First-principles data

trigonal Mn9Co2Pt (P-3m1) by LDA (remark: doubtful: it includes the strain energy of another functional's geometry) -> ΔH_mix relative to Mn3Co (Pm-3m) and Mn3Pt (Pm-3m) 14.87 meV atom⁻¹
trigonal Mn9CoPt2 (P-3m1) by r2SCAN (remark: not the ground state; doubtful: it includes the strain energy of another functional's geometry) -> ΔH_mix relative to Mn3Co (Pm-3m) and Mn3Pt (Pm-3m) 23.29 meV atom⁻¹